With PBE+D3(BJ), we obtain for ordered MgI0.75Br1.25 (Cm) a mean distance from Br to its 3 nearest neighbours of 2.695 Å and a mean distance from I to its 3 nearest neighbours of 2.876 Å. With LDA, we obtain for a sheet of 1T-TiSe2 (P-3m1) (2 layers) (remark: doubtful) a work function of 5.5 eV. With LDA, we obtain for Ge5Si2C(11-20) surface (P3m1) (9.4 Å film) an ionization energy of 4.8 eV. Calculations on calcium pyroniobate (Fd-3m) with HSE06@PBE yield a computed widest gap near the Fermi level of 3.716 eV and a computed gap between filled and empty levels of 3.716 eV. Experiment gives Ca2Nb2O7 (phase not stated) a band gap of 4.3 eV (powder). Calculations on Y3Sc2InN6 (P2/m) with HSE06 yield a computed band gap of 1.6 eV. Calculations on arsenic incorporated on the selenium sublattice (As_{Se}) (site 4 of 4) in NbWS2Se2 (Pm) (25% As) with PBE+D3(BJ) yield a lattice constant a of 5.688 Å, a lattice constant b of 3.294 Å, a lattice constant c of 12.16 Å, a mean distance from the doped site to its 3 nearest neighbours of 2.557 Å and a change in volume per atom of -1.586 %. With HSE06@PBE, we obtain for cooperite (platinum(II) sulfide) a computed band gap of 1.6 eV. Experimentally, it has an optical gap of 0.8 eV (tetragonal, B17, polycrystal). Calculations on ScTi2N3 (Immm) with PET-OMAD-S (machine-learned potential) yield a bulk modulus of 225 GPa. Calculations on the (100) surface of Ga3PAs2 (I-4m2) (4.0 Å film) with PBEsol yield an ionization energy of 5.2 eV. Calculations on scandium incorporated on the hafnium sublattice (Sc_{Hf}) in monoclinic hafnia (1 in 8) with SevenNet-0 (machine-learned potential) yield a substitution energy of 2.5 eV. With vdW-DF-cx, we obtain for a gold substitutional (Au_{Ag}) in silver (1 in 27) (remark: doubtful) a density of states within about 0.4 eV of the Fermi level of 0.283 states/eV per atom. Calculations on a neutral Li interstitial in Li (Im-3m) (54-atom cell, from the pure elements) with PBEsol (remark: doubtful) yield a formation energy of 0.6 eV.